First-principles data

Calculations on La3SnO3 (lanthanum tin oxide) (C2/m) with r²SCAN (remark: has imaginary modes) yield a frequency of the most unstable phonon mode of -26 cm⁻¹.